Ba-substituted polar orthorhombic Hf0.5Zr0.5O2 with Ba on 3.12% of cation sites and 1.56% of the O sites vacant to compensate it, ε = -1% (biaxial), (001) film, Zr16Hf15BaO63 SQS supercell, uniform P reversal, oxygen moving across the cation planes via a Pbcm structure
functional: r2SCAN+rVV10
remark: not checked against measurements
energy barrier to polarisation reversal, ΔEb: 139.0 meV per formula unit
energy of the switched state referenced to the as-built state, dopants staying on the same sites: 0.7 meV per formula unit
spontaneous polarisation along c, taken as half the switched charge: 62.9 μC/cm²